{"compound": "PtPdV", "space_group": "Pmmm", "system": "(1+1) SL", "method": "DFT-HSE06", "compression modulus [GPa]": 248}
{"compound": "IrNbSi", "space_group": "Pnma", "method": "DFT-r2SCAN", "formation energy [eV/atom]": -0.93}
{"compound": "PtV2Nb2", "space_group": "P2/c", "system": "(2+2) SL", "method": "PET-MAD-S 1.6 (machine-learned potential)", "formation energy [eV/atom]": -0.22}
{"compound": "Eu2Li2Te2HF", "space_group": "P-4m2", "system": "1 + 1 superlattice", "method": "DFT-r2SCAN", "shear modulus (VRH average) [GPa]": 26.38, "VRH Young's modulus [GPa]": 64.91, "maximum phonon frequency at Γ (simulation cell) [cm^-1]": 826.8, "maximum local spin moment [μB]": 6.824, "Poisson's ratio from the Hill-averaged bulk and shear moduli": 0.230, "speed of sound (longitudinal, polycrystalline) [km s⁻¹]": 3.609}